DFT results

We ran HSEsol on triclinic Cs<sub>8</sub>PoS<sub>39</sub>Si<sub>8</sub>Ta<sub>8</sub> [P1] and found that its density is 4.18 g/cm³ and its energy above competing phases is 28 meV/atom.